Simulation summary

compound  space group  case  method  remark  result
rubidium lead iodide  R3̄c, no. 167  -  DFT-LDA  -  harmonic average of the effective mass of holes over crystal directions 0.245 m_e
CoTeCl  C2/m, no. 12  -  DFT-LDA  doubtful: it includes the strain energy of another functional's geometry  formation energy -0.46 eV/atom
C₄H₁₂I₄N₂  P1̄, no. 2  pressurized to 4 GPa  r2SCAN meta-GGA  without LO-TO splitting  highest optical phonon frequency at Γ 3244 cm-1
ZrTeFI  R3m, no. 160  -  HISS  -  calculated minimum direct band gap 1.680 eV; harmonic average of the effective mass of holes over crystal directions 0.717 m_e
CdPb₃S₂Se₂  R3m, no. 160  -  DFT (PBEsol)  -  average volume per atom 25.4 A^3/atom
C₄S₆  P2₁/c, no. 14  -  HSE06+D3(BJ)  doubtful: it includes the strain energy of another functional's geometry  formation energy 0.24 eV/atom
MoZrHfN₂  Cm, no. 8  -  AM05  doubtful: it includes the strain energy of another functional's geometry  formation energy -1.33 eV/atom
MnNb₂Se₄  C2/m, no. 12  spin-paired calculation  DFT (PBEsol)  -  unit-cell parameter a 13.14 angstrom; b 3.374 angstrom; lattice parameter c 6.205 angstrom; density 7.470 g/cm3; mean nearest-neighbour distance 2.457 angstrom